Compound; Case; Theory; Bond length N-O (the shortest at the defect) [Å]; Mean distance from Al to 3 O neighbours (for the defect's Al) [Å]; Net spin moment [μB]
m-HfO2; nearest-neighbor Al(Hf)–N(O) pair, charge +3, at a 3-fold site of O, C1 symmetry; DFT (r2SCAN); 1.305; 1.843; 1